Calculations on one H2 molecule on free-standing graphene with a divacancy (translocation transition state) with r2SCAN+rVV10 (remark: the molecule can also react with the sheet) yield an average in-plane displacement of the opening's nearest atoms away from the guest of 0.09 angstrom.